Task: estimate the r2SCAN result for Ir3La2Si [R-3m, #166].
Answer: optical absorption per unit volume of a small spherical particle in water between 400 and 700 nm 13 μm²/μm³ and optical absorption per unit volume of a small spherical particle in water between 700 and 1350 nm 4.5 μm²/μm³

Q: What does r2SCAN give for Ni5Pt6 [P2/m]?
A: The ⟨q_Bader⟩(Ni) is 0.45 e and the ⟨q_Bader⟩(Pt) is -0.38 e.